First-principles data

DFT (PBEsol) run on NbWRe2P4 (Pmm2), 1 + 1 superlattice finished: cell volume per atom = 14 Å³/atom
DFT (PBEsol) run on Ga4P2SbAs (Cm), SL with (m, n) = (1, 1) finished: cell volume per atom = 23 Å³/atom
DFT-LDA run on GeSnSSe (P4/mmm) finished: cell volume per atom = 22 Å³/atom
DFT (PBE) run on Cd2ZnHgS2Se2 (Pm), 1 + 1 superlattice finished: cell volume per atom = 26 Å³/atom
DFT (PBE) run on NaLiAl2S4 (P3m1), 3 + 3 superlattice finished: cell volume per atom = 22 Å³/atom
DFT (PBEsol) run on TlRbYb2S2Se2 (R3m), SL with (m, n) = (2, 2) finished: cell volume per atom = 26 Å³/atom
BLYP run on HfVRe (Imma) finished: cell volume per atom = 17 Å³/atom
SevenNet-0+D3(BJ) (machine-learned potential) run on Ta2CuLiO6 (R32), SL with (m, n) = (1, 1) finished: cell volume per atom = 11 Å³/atom